[rSCAN] ordered Zr0.5Ti0.5Fe in P4/mmm (remark: doubtful: it includes the strain energy of another functional's geometry): ΔHf = -0.09 eV atom⁻¹